Calculations on rhombohedral Mo4Li4N7 [R3m] with r²SCAN yield a calculated density of 5.50 g/cm3, an E_coh of 4.80 eV per atom and a N(EF) of 0.306 per eV per atom.

With r²SCAN, we obtain for Chevrel-phase Mo3MgSe4 [P-1] a calculated density of 6.25 g/cm3, an energy above the convex hull of competing phases of -2 meV/atom and an E_coh of 4.38 eV per atom.

Calculations on monoclinic Fe2Mg7O9 [C2/m] with r²SCAN+U yield a calculated density of 4.13 g/cm3 and an energy above the convex hull of competing phases of 10 meV/atom.

With r²SCAN, we obtain for β-MoSi2 [P6222] a calculated density of 6.33 g/cm3 and an E_coh of 5.43 eV per atom. Experimentally, it has a density of 6.29 g/cm³ (C40, hexagonal, X-ray).

With r²SCAN, we obtain for triclinic Ca11As4Se5 [P-1] a calculated density of 3.17 g/cm3, an energy above the convex hull of competing phases of 110 meV/atom and an E_coh of 4.09 eV per atom.

Calculations on rhombohedral CuTa8Hf2C9N2 [R-3m] with r²SCAN yield a calculated density of 13.07 g/cm3, an energy above the convex hull of competing phases of 84 meV/atom, an E_coh of 7.95 eV per atom and a N(EF) of 0.26 per eV per atom.

With r²SCAN+rVV10, we obtain for trigonal SrTh2GeBiSb [P3m1] a calculated density of 8.05 g/cm3, an energy above the convex hull of competing phases of 39 meV/atom, an E_coh of 5.02 eV per atom and a N(EF) of 0.16 per eV per atom.

Calculations on orthorhombic Rh2NiTi [Cmcm] with r²SCAN yield a calculated density of 9.78 g/cm3, an E_coh of 5.64 eV per atom and a N(EF) of 0.76 per eV per atom.

With r²SCAN, we obtain for trigonal HgAs2O6 [P-31m] a calculated density of 7.16 g/cm3, an energy above the convex hull of competing phases of -55 meV/atom and an E_coh of 3.72 eV per atom.

With r²SCAN, we obtain for angelellite (Fe4O11As2) a calculated density of 4.81 g/cm3, an energy above the convex hull of competing phases of 0 meV/atom and an E_coh of 4.80 eV per atom. As measured, it has a density of 4.867 g/cm³ (angelellite).

Calculations on Sn13Ge4 [Fd-3m] with r²SCAN yield a calculated density of 4.86 g/cm3, an energy above the convex hull of competing phases of 56 meV/atom and an E_coh of 3.35 eV per atom.

With r²SCAN, we obtain for tetragonal Sc3AsS3 [P41] a calculated density of 3.41 g/cm3, an energy above the convex hull of competing phases of 37 meV/atom and an E_coh of 5.39 eV per atom.